First-principles data

Ge(110) with one H on each top Ge atom, etch step (*Ge)(*GeH)GeBr2 + Br2(g) → (*GeH)GeBr3 + *GeBr (Br2 breaking the Ge-Ge back bond; once the site has reacted with 1 HBr), lateral cell area of 1.36 nm² by r2SCAN+rVV10 => length of the new Ge-Br bond in the product (shorter of two) 2.32 Å, length of the new Ge-Br bond in the product (longer of two) 2.36 Å